DFT results

Sr3TiMoO7 (space group I4mm) | PET-OMat-S (machine-learned potential) | lowest optical phonon at the zone centre (negative if imaginary): -42.62 cm⁻¹
AgGeLiS3 (space group P21) | revPBE+D3(BJ) | volume: 20.2 Å³ per atom
PbSnTe2 (space group P4/mmm), under uniaxial strain of +1.6% in the [001] direction | vdW-DF-cx | volume: 33.9 Å³ per atom
HfMoO8Zr2 (space group P-4m2) | GGA-PBE | hole mass (harmonic mean over directions): 2.054 m_e | largest spin moment on one atom: 1.713 μB
Ta2MoGa (space group Fm-3m) | GGA-PBE (remark: without LO-TO splitting) | top optical phonon: 202 cm⁻¹
Ge5PbSn4 (space group R3m) | GFN1-xTB (tight binding) | lowest optical phonon at the zone centre (negative if imaginary): 20.38 cm⁻¹
fcc titanium | MEAM (force field) | elastic Debye temperature: 411.4 K [experimental value: Ti (α, A3, P63/mmc): Debye temperature 415 K]
CoP4 (space group Immm), at 6 GPa | PW91 | density of states within about 0.2 eV of the Fermi level: 0.500 states/eV per atom